DFT results

| compound | space group | system | functional | remark | result |
|---|---|---|---|---|---|
| LaSeF | P63/mmc | (0001) biaxial strain, ε = +1% | PET-OMat-S (machine-learned potential) | - | E(ε) − E(0) 2.359 meV/atom; mean in-plane stress σ∥ (positive = tensile) 1.712 GPa |
| CdHg3S2Te2 | R3m | -2% uniaxial strain along [1-100] | Stillinger-Weber (force field) | - | E(ε) − E(0) 1.713 meV/atom; longitudinal stress in uniaxial tension (+) or compression (−) -0.920 GPa |
| Mo3PtS7Te | Pm | -1.2% axial strain in the [100] direction | GFN1-xTB (tight binding) | doubtful: it relaxed to a cell whose proportions differ from the given one's by over 8% | E(ε) − E(0) 0.883 meV/atom; longitudinal stress in uniaxial tension (+) or compression (−) -1.261 GPa |
| L12 PtNi3 | Pm-3m | +2% (111) biaxial strain, out-of-plane dimension fixed | MEAM (force field) | - | E(ε) − E(0) 13.50 meV/atom; mean in-plane stress σ∥ (positive = tensile) 8.526 GPa |
| Hf4ZrN4 | I4/m | -1.5% (001) biaxial strain, out-of-plane dimension fixed | r2SCAN meta-GGA | doubtful | E(ε) − E(0) 10.18 meV/atom |
| Zr4NiGaN2 | P-6m2 | (0001) biaxial strain, ε = +1.5% | MACE-MPA-0 (machine-learned potential) | - | E(ε) − E(0) 5.151 meV/atom; mean in-plane stress σ∥ (positive = tensile) 3.543 GPa |
| V2OF5 | C2 | (001) biaxial strain, ε = -1.2% | SevenNet-l3i5 (machine-learned potential) | - | E(ε) − E(0) 0.342 meV/atom; mean in-plane stress σ∥ (positive = tensile) -0.344 GPa |
| Ta4CrW3N4 | I4mm | (001) biaxial strain, ε = +1.5% | MACE-MPA-0 (machine-learned potential) | - | E(ε) − E(0) 8.312 meV/atom; mean in-plane stress σ∥ (positive = tensile) 7.227 GPa |
| Au2AgIn2Sn | R3m | -3.6% (0001) biaxial strain, out-of-plane dimension fixed | PET-MAD-S 1.6 (machine-learned potential) | - | E(ε) − E(0) 32.04 meV/atom; mean in-plane stress σ∥ (positive = tensile) -6.830 GPa |
| LuSe2 | Pmmn | +1.5% axial strain in the [100] direction | PET-OMat-S (machine-learned potential) | doubtful: the cells may differ in a second way, such as a distortion that only some of them made, so their differences needn't come from the stated change | E(ε) − E(0) -10.10 meV/atom; longitudinal stress in uniaxial tension (+) or compression (−) 1.048 GPa |
| TaMoAuAl5 | Pmm2 | (100) biaxial strain, ε = -0.5% | CHGNet 0.3.0 (machine-learned potential) | doubtful: it relaxed to a cell whose proportions differ from the given one's by over 8% | E(ε) − E(0) 0.103 meV/atom; mean in-plane stress σ∥ (positive = tensile) -0.214 GPa |
| Mg2SeS | P-4m2 | -3% axial strain in the [100] direction | r2SCAN meta-GGA | - | E(ε) − E(0) 4.052 meV/atom; longitudinal stress in uniaxial tension (+) or compression (−) -1.789 GPa |
| NaLiZnTe2 | P3m1 | (0001) biaxial strain, ε = -1.5% | PET-OMAD-S (machine-learned potential) | - | E(ε) − E(0) 2.566 meV/atom; mean in-plane stress σ∥ (positive = tensile) -1.091 GPa |
| Ba2Mg2Sb3 | C2/m | +1% uniaxial strain along [001], other dimensions held | DFT (PBEsol) | - | E(ε) − E(0) 0.712 meV/atom; longitudinal stress in uniaxial tension (+) or compression (−) 0.713 GPa |
| Nb2Mo5 | C2/m | (001) biaxial strain, ε = +3% | PET-OMAD-S (machine-learned potential) | - | E(ε) − E(0) 30.55 meV/atom; mean in-plane stress σ∥ (positive = tensile) 10.07 GPa |
| ferroelectric LiNbO3 | - | [0001]–[11-20] shear strain: +2.25% | PET-MAD-S 1.6 (machine-learned potential) | - | E(ε) − E(0) 0.859 meV/atom; shear component of the stress tensor 1.198 GPa |
| Ti4Mn3Fe | I4/mmm | -1.6% axial strain in the [001] direction | SevenNet-0 (machine-learned potential) | - | E(ε) − E(0) 2.867 meV/atom; longitudinal stress in uniaxial tension (+) or compression (−) -4.225 GPa |
| BaPbTi2O6 | Amm2 | +2.4% strain along the [010] axis, no transverse cell relaxation | r2SCAN meta-GGA | - | E(ε) − E(0) 5.065 meV/atom; longitudinal stress in uniaxial tension (+) or compression (−) 5.623 GPa |
| post-perovskite MgGeO3 | Cmcm | +0.5% biaxial strain in the (001) plane | rigid-ion Morse (force field) | - | E(ε) − E(0) 0.611 meV/atom; mean in-plane stress σ∥ (positive = tensile) 2.032 GPa |
| La4IrRh3Au2 | Cm | +2.25% axial strain in the [100] direction | SevenNet-0 (machine-learned potential) | - | E(ε) − E(0) 1.649 meV/atom; longitudinal stress in uniaxial tension (+) or compression (−) 0.964 GPa |
| chalcopyrite CuAlS2 | I-42d | +2.25% shear strain between [100] and [001] | PET-MAD-S 1.6+D3(BJ) (machine-learned potential) | - | E(ε) − E(0) 1.165 meV/atom; shear component of the stress tensor 0.987 GPa |
| LaNiRhSn2 | P4/nmm | -3% biaxial strain in the (001) plane | r2SCAN meta-GGA | - | E(ε) − E(0) 19.13 meV/atom; mean in-plane stress σ∥ (positive = tensile) -4.944 GPa |
| Sr2YScAg4Zn4 | C2/m | +2.25% shear strain between [001] and [010] | SevenNet-l3i5 (machine-learned potential) | - | E(ε) − E(0) 0.727 meV/atom; shear component of the stress tensor 0.442 GPa |
| Sr2Sc2O5 | P4/mmm | (100) biaxial strain, ε = -1.5% | r2SCAN meta-GGA | - | E(ε) − E(0) 2.241 meV/atom; mean in-plane stress σ∥ (positive = tensile) -1.839 GPa |